wurtzite ZnO with Si on 2.08% of the cation sites and compensating vacancies on 2.08% of the cation sites (stress-free, one quasi-random Zn46SiO48 cell) was studied in DFT-LDA (remark: not checked against measurements), where its electromechanical coupling factor kt² equals 7.4 %. wurtzite AlN alloyed with Ca and Zr at 16.7% and 16.7% of the cation sites, respectively ((0001)-oriented film at +2% biaxial strain, single Al32Ca8Zr8N48 special quasirandom structure) was studied in r2SCAN+rVV10 (remark: this method missed its lab check), where its electromechanical coupling factor kt² equals 18.2 %. wurtzite Al0.67Sc0.33N with 2.08% Lu on the cation sublattice (σ = 0, single SQS configuration, Al31Sc16LuN48) was studied in HSE06 hybrid DFT (remark: the same calculation in r2SCAN+rVV10 missed its lab check), where its electromechanical coupling factor kt² equals 22.1 %. Within r2SCAN+rVV10, wurtzite ZnO with Mg on 25% of the cation sites (stress-free, one quasi-random Zn36Mg12O48 cell) (remark: not checked against measurements) is found to have an electromechanical coupling factor kt² of 11.4 %. Within HSE06 hybrid DFT, wurtzite AlN with 33.3% La on the cation sublattice (σ = 0, single SQS configuration, Al32La16N48) (remark: the same calculation in r2SCAN+rVV10 missed its lab check) is found to have an electromechanical coupling factor kt² of 3.3 %. Within HSE06 hybrid DFT, wurtzite GaN with 25% Nd on the cation sublattice (σ = 0, single SQS configuration, Ga36Nd12N48) (remark: not checked against measurements) is found to have an electromechanical coupling factor kt² of 4.1 %. wurtzite AlN with 33.3% Lu on the cation sublattice ((0001)-oriented film at +3% biaxial strain, single Al32Lu16N48 special quasirandom structure) was studied in r2SCAN+rVV10 (remark: this method missed its lab check), where its electromechanical coupling factor kt² equals 26.9 %. Within r2SCAN meta-GGA, wurtzite GaN alloyed with Be and Sn at 4.17% and 4.17% of the cation sites, respectively (σ = 0, single SQS configuration, Ga44Be2Sn2N48) (remark: not checked against measurements) is found to have an electromechanical coupling factor kt² of 1.4 %. wurtzite Al0.75Sc0.25N with Lu on 4.17% of the cation sites (stress-free, one quasi-random Al34Sc12Lu2N48 cell) was studied in DFT-LDA (remark: the same calculation in r2SCAN+rVV10 missed its lab check), where its electromechanical coupling factor kt² equals 20.1 %. wurtzite AlN alloyed with Zn and Hf at 8.33% and 8.33% of the cation sites, respectively ((0001)-oriented film at -3% biaxial strain, single Al40Zn4Hf4N48 special quasirandom structure) was studied in r2SCAN+rVV10 (remark: this method missed its lab check), where its electromechanical coupling factor kt² equals 3.9 %. wurtzite GaN with 16.7% Lu on the cation sublattice ((0001)-oriented film at +1% biaxial strain, single Ga40Lu8N48 special quasirandom structure) was studied in r2SCAN meta-GGA (remark: not checked against measurements), where its electromechanical coupling factor kt² equals 6.3 %. Within DFT-LDA, wurtzite GaN with 33.3% In on the cation sublattice (σ = 0, single SQS configuration, Ga32In16N48) (remark: not checked against measurements) is found to have an electromechanical coupling factor kt² of 2.6 %. wurtzite AlN with zirconium substituted on 6.25% of cation sites and a compensating cation-vacancy concentration of 2.08% of cation sites ((0001)-oriented film at -2% biaxial strain, single Al44Zr3N48 special quasirandom structure) was studied in DFT (PBEsol) (remark: the same calculation in r2SCAN+rVV10 missed its lab check), where its electromechanical coupling factor kt² equals 11.7 %. Within DFT-LDA, wurtzite GaN with 25% B on the cation sublattice (σ = 0, single SQS configuration, Ga36B12N48) (remark: not checked against measurements) is found to have an electromechanical coupling factor kt² of 0.0 %. Within DFT-LDA, wurtzite AlN alloyed with Mg and Hf at 8.33% and 8.33% of the cation sites, respectively ((0001)-oriented film at 0% biaxial strain, single Al40Mg4Hf4N48 special quasirandom structure) (remark: the same calculation in r2SCAN+rVV10 missed its lab check) is found to have an electromechanical coupling factor kt² of 12.9 %. wurtzite AlN alloyed with Y at 8.33% of cation sites, where Y-containing and Y-free basal cation planes alternate (Al44Y4N48 cell at its equilibrium lattice parameters) was studied in HSE06 hybrid DFT (remark: the same calculation in r2SCAN+rVV10 missed its lab check), where its electromechanical coupling factor kt² equals 8.2 %. wurtzite Al0.67Sc0.33N with substitutional Zn (4.17% of cations) and substitutional O (4.17% of anions) (σ = 0, single SQS configuration, Al30Sc16Zn2N46O2) was studied in r2SCAN+rVV10 (remark: this method missed its lab check), where its electromechanical coupling factor kt² equals 25.5 %. wurtzite Al0.75Sc0.25N with Zn on 2.08% of the cation sites and Hf on 2.08% of the cation sites (stress-free, one quasi-random Al34Sc12HfZnN48 cell) was studied in HSE06 hybrid DFT (remark: the same calculation in r2SCAN+rVV10 missed its lab check), where its electromechanical coupling factor kt² equals 16.2 %. Within r2SCAN meta-GGA, wurtzite GaN with 8.33% Gd on the cation sublattice ((0001)-oriented film at -2% biaxial strain, single Ga44Gd4N48 special quasirandom structure) (remark: not checked against measurements) is found to have an electromechanical coupling factor kt² of 1.1 %. Within DFT-LDA, wurtzite Al0.75Sc0.25N with Be on 2.08% of the cation sites and O on 2.08% of the anion sites (stress-free, one quasi-random Al35Sc12BeN47O cell) (remark: the same calculation in r2SCAN+rVV10 missed its lab check) is found to have an electromechanical coupling factor kt² of 20.3 %. wurtzite AlN with Zn on 25% of the cation sites and Ge on 25% of the cation sites (stress-free, one quasi-random Al24Zn12Ge12N48 cell) was studied in DFT-LDA (remark: the same calculation in r2SCAN+rVV10 missed its lab check), where its electromechanical coupling factor kt² equals 3.0 %. Within DFT (PBEsol), wurtzite GaN with 16.7% Sc on the cation sublattice ((0001)-oriented film at +1% biaxial strain, single Ga40Sc8N48 special quasirandom structure) (remark: not checked against measurements) is found to have an electromechanical coupling factor kt² of 5.9 %. Within r2SCAN meta-GGA, wurtzite Al0.67Sc0.33N with titanium substituted on 12.5% of cation sites and a compensating cation-vacancy concentration of 4.17% of cation sites (σ = 0, single SQS configuration, Al24Sc16Ti6N48) (remark: the same calculation in r2SCAN+rVV10 missed its lab check) is found to have an electromechanical coupling factor kt² of 30.3 %. wurtzite AlN with Mg on 12.5% of the cation sites and Zr on 12.5% of the cation sites, with the dopants confined to every second basal plane (stress-free, Al36Mg6Zr6N48 cell) was studied in DFT (PBEsol) (remark: the same calculation in r2SCAN+rVV10 missed its lab check), where its electromechanical coupling factor kt² equals 11.5 %.